Compound & Symmetry & Case & Functional & Volume of the crystal at 1500 K from ab initio molecular dynamics [Å3/atom] \\
\hline
orthorhombic Al3CuPN5 & No. 20 & temperature: 1500, phases: crystal & r²SCAN & 10.37 \\